Simulation summary

| Crystal | System | Theory | Remark | Result |
|---|---|---|---|---|
| polar orthorhombic (Pca21) ZrO2 with Gd on 12.5% of the cation sites and Nb on 12.5% of the cation sites | stress-free, one quasi-random Zr24Gd4Nb4O64 cell, lowest unconstrained path found for polarization reversal in 32 formula units | r2SCAN+rVV10 | not checked against measurements; the saddle is unconfirmed | ferroelectric switching barrier 8.0 meV per formula unit |
| wurtzite Al0.67Sc0.33N doped with 2.08% La on the cation sites | stress-free, one quasi-random Al31Sc16LaN48 cell, lowest unconstrained path found for polarization reversal in 48 formula units | PBEsol | not checked against measurements | ferroelectric switching barrier 69.4 meV per formula unit |
| wurtzite Ga0.75Sc0.25N doped with 2.08% B on the cation sites | stress-free, one quasi-random Ga35Sc12BN48 cell, uniform polarization reversal through the layered hexagonal structure | PBEsol | not checked against measurements | ferroelectric switching barrier 244.7 meV per formula unit; energy difference between the reversed and initial states at fixed dopant positions -0.6 meV per formula unit |
| w-GaN with 12.5% Hf and 4.17% compensating vacancies on the cation sublattice | stress-free, one quasi-random Ga40Hf6N48 cell, uniform polarization reversal through the layered hexagonal structure | LDA | not checked against measurements | ferroelectric switching barrier 301.4 meV per formula unit; energy difference between the reversed and initial states at fixed dopant positions 0.5 meV per formula unit; spontaneous polarization Ps (half the switched charge along c) 123.4 μC cm⁻² |